Computed values

compound; theory; remark; thermochemical threshold energy at 0 K [eV]
gas-phase dissociative electron attachment e⁻ + V(SiMe3)Cl3 → VCl3 + SiMe3⁻; r²SCAN-D4//ωB97X-D3(BJ); not checked against measurements; 1.06
gas-phase dissociative electron attachment e⁻ + La(OH)(OEt)2 → La(OEt)2⁻ + OH; PBE0-D3(BJ)//ωB97X-D3(BJ); not checked against measurements; 4.40
gas-phase fragmentation of PH2(NiPr2) into separated NiPr2⁺ (isomerized) and PH2⁻ ions by inelastic electron scattering; PBE0-D3(BJ)//ωB97X-D3(BJ); not checked against measurements; 6.12
gas-phase dissociative electron attachment e⁻ + SeCl(OtBu) → Se(OtBu) + Cl⁻; r²SCAN-D4//ωB97X-D3(BJ); not checked against measurements; -0.90